Simulation summary

[r2SCAN+rVV10] amorphous SiO₂ with a surface OH density of 4.1 nm⁻², band of the antisymmetric C-H stretch of CH2 bonded to two C (mixed with the antisymmetric C-H stretch of CH2 bonded to C and Si; one mode per cell) at the reacting site after the step O-H* + Si(nPr)Cl3 → O-Si(nPr)Cl2* + HCl, 1.5 nm² cell (remark: one small patch, and a learned potential made the glass; the product may have lower forms): average length of the stretching bonds = 1.096 Å, Cartesian force constant of the bonded pair projected onto the bond axis = 28.9 eV/Å², band composition (share of the assigned motion) = 65 %